Simulation summary

monoclinic ZrO2, Al_Zr-Al_Zr pair, charge -1, spin 1/2, about C1 symmetry, nucleus: Zr with 7 O at 2.09 to 2.25 Å, 4.0 Å from the atom with the most spin | DD-PBE0 on HSE06 geometries (remark: this charge is never the stable one; the isotropic part lacks core polarization) | axial ⁹¹Zr hyperfine coupling b (A∥ = a + 2b) -0.76 MHz